Computed values

wurtzite AlN in P6$_{3}$mc, manganese-on-aluminum substitution, charge 0, spin 2, about C3v symmetry, nucleus: Al with 4 N at 1.89 to 1.90 Å, 3.06 Å from the atom with the most spin, mean of 3 alike | HSE06 hybrid DFT (remark: the isotropic part lacks core polarization) | isotropic ²⁷Al hyperfine coupling a: 1.62 MHz | axial ²⁷Al hyperfine coupling b (A∥ = a + 2b): 0.69 MHz
alpha-Al$_{2}$O$_{3}$, zirconium-nitrogen pair ($\mathrm{Zr_{Al}}$–$\mathrm{N_{O}}$), charge -1, spin 1/2, about C1 symmetry, nucleus: Al with 6 O at 1.84 to 2.00 Å, 3.47 Å from the atom with the most spin | HSE06 hybrid DFT (remark: the isotropic part lacks core polarization) | isotropic ²⁷Al hyperfine coupling a: 25.3 MHz | axial ²⁷Al hyperfine coupling b (A∥ = a + 2b): 1.37 MHz